Simulation summary

C₂₄H₃₈N₈O₈ in P1̄ was studied in r²SCAN+rVV10, where its calculated band gap equals 2.65 eV.

Within r2SCAN meta-GGA, BaMgSi in Pnma is found to have an electrons per atom (filled shells, Ba 5p) of 6.0, a band centre from the valence band top (filled shells, Ba 5p) of -13.80 eV, an electrons per atom (filled shells, Si 3p) of 4.4 and a band centre from the valence band top (filled shells, Si 3p) of -1.53 eV.

Bi3O4Cl in P4/mmm was studied in r2SCAN meta-GGA, where its energy above hull equals 4 meV/atom, its cohesive energy equals 3.79 eV/atom, its density equals 8.61 g/cm³ and its formation energy with spin-orbit coupling equals -1.173 eV/atom.

Within r²SCAN+rVV10, C2H8Cl6CuNZr in P21/c is found to have an electrons per atom (filled shells, N 2p) of 3.1, a band centre from the valence band top (filled shells, N 2p) of -8.00 eV, an electrons per atom (filled shells, H 1s) of 0.5, a band centre from the valence band top (filled shells, H 1s) of -5.75 eV, an electrons per atom (filled shells, Cu 3d) of 9.7 and a band centre from the valence band top (filled shells, Cu 3d) of -0.70 eV.

Within r2SCAN meta-GGA, Mg2InTi3S8 in R-3m is found to have a magnetic moment of 0.00 μB/atom.

Fe₂SnBr₈ in C2/m was studied in r²SCAN+U+rVV10, where its mean Bader basin volume (Fe) equals 12.5 Å³, its mean Bader basin volume (Sn) equals 23.1 Å³ and its mean Bader basin volume (Br) equals 38.9 Å³.

Sr2NbVO6 in I4/m was studied in r²SCAN+U, where its field gradient Vzz (Sr) equals -2.53 ×10²¹ V/m², its field gradient's asymmetry (Sr) equals 0.00, its quadrupole coupling size (Sr) equals 18.7 MHz, its highest NQR line (Sr) equals 3.11 MHz, its field gradient Vzz (Nb) equals -2.06 ×10²¹ V/m² and its field gradient's asymmetry (Nb) equals 0.00.

Tb₂Mg in I4/mmm was studied in r2SCAN meta-GGA, where its wavelength (dip in reflectance) equals 700 nm and its reflectance (dip in reflectance) equals 52 %.